DFT results

Within LAK on r2SCAN geometries, an O atom (bonded to 1 In and 2 Ga; 3.22 Å from the defect) (the lower in coupling of 2 such) at interstitial H (charge -1; as H on metal; nearest metals Zn at 1.7 Å, In at 1.9 Å, Ga at 2.9 Å, In at 3.1 Å and Ga at 3.5 Å) in amorphous phase of InGaZnO4 (270 K/ps quench) (remark: such values missed their lab check; a learned potential made the glass; usually not the lowest form at this charge; includes a lasting rearrangement of the glass) is found to have a ¹⁷O quadrupolar coupling constant C_Q of 4.41 MHz.